Calculated properties

We ran HSE06 hybrid DFT on Au on Nb's site in B-Nb2O5 (C2/c) (with the pure elements as reservoirs) (remark: a hybrid suits this metal reservoir poorly; not checked against measurements) and found that its formation energy with Fermi level at valence band top (charge -2) is 16.20 eV, its formation energy with Fermi level at valence band top (charge -3) is 19.13 eV and its formation energy with Fermi level at valence band top (charge -4) is 22.30 eV.

We ran r2SCAN+rVV10 with HSE06 band edges on Be_Sb in orthorhombic Sb2Se3 (on the 4c site with 6 Se neighbours at a mean 2.95 Å, in the growth that favours it most, with chemical potentials relative to the elements of -1.88 eV for Be and -0.71 eV for Sb) (remark: not checked against measurements) and found that its formation energy with Fermi level at valence band top (charge +1) is 0.69 eV, its formation energy with Fermi level at valence band top (charge -1) is 1.64 eV and its formation energy with Fermi level in mid gap is 0.93 eV.